* a-In2O3, In atom (with a share of the trapped electrons; neighbours O at 2.03, 2.18 and 2.26 Å; nearest metal In at 2.77 Å; 2.91 Å from the defect) at interstitial H (charge -1; as a hydroxyl; nearest metals In at 2.7 Å, In at 2.8 Å, In at 2.9 Å, In at 3.2 Å and In at 3.7 Å): r2SCAN (remark: not checked against measurements; a learned potential made the glass; metals trap two of the electrons, and in HSE06 such forms are almost never as stable as charge +1; without the cell's charged background, about 0.2 eV higher per unit of positive charge; with the core hole its sign may differ) initial-state ΔBE(In 1s) vs. the In mean in the defect-free film 0.77 eV, change in the atom's initial-state In 1s binding energy on introducing the defect 0.54 eV